Computed values

Compound  Symmetry  System  Functional  Remark  Activation energy for net-transport (non-tracer) diffusion of Mo in the basal plane at 300 °C [eV]  log10 D of Mo (D in cm²/s, net transport, not tracer) at 100 °C, perpendicular to the c axis  log10 D of Mo (D in cm²/s, net transport, not tracer) at 300 °C, perpendicular to the c axis  log10 D of Mo (D in cm²/s, net transport, not tracer) at 400 °C, perpendicular to the c axis
Mo1 Si2  I4/mmm  0.2 at% Mo above stoichiometry  RPBE + transition-state theory with r2SCAN vibrations  the same calculation in r2SCAN missed its lab check on diffusion in compounds; may not be converged with the cell's size; a lower path may exist  1.18  -20.8  -15.2  -13.7